bare cubic TaN(100), distorted versus amorphous SiO2 with 4.1 OH per nm², initial uptake of MoO2Br2 with no inhibitor, precursor at 10 Pa by transition-state theory on optB88-vdW//r2SCAN+rVV10 (no better than guessing on published processes) (remark: r2SCAN+rVV10 missed its lab check on sticking probabilities; first steps on ideal surfaces, not a film's selectivity; one patch of a glass that a learned potential made; the limits are for a further step that takes 1 s or no time; the slab has a lower form; this approach missed its lab check on selectivity; uptake on TaN(100) may be too high) -> log₁₀ of uptake rate on TaN(100) over SiO2 (lower limit, 250 °C) 2.3, log₁₀ of uptake rate on TaN(100) over SiO2 (lower limit, 400 °C) 2.9, log₁₀ of uptake rate on TaN(100) over SiO2 (lower limit, 550 °C) 3.2, log10 of the TaN(100)/SiO2 uptake rate ratio, upper limit, at 250 °C 5.2, log10 of the TaN(100)/SiO2 uptake rate ratio, upper limit, at 400 °C 5.1, log10 of the TaN(100)/SiO2 uptake rate ratio, upper limit, at 550 °C 5.1